Computed values

When BaCuTe2 (P4/nmm, tetragonal) ((001) biaxial strain, ε = +0.5%) is calculated with hybrid DFT (HSE06), the mean density of states in a window of roughly ±0.2 eV centred on E_F is 0.177 states/eV per atom.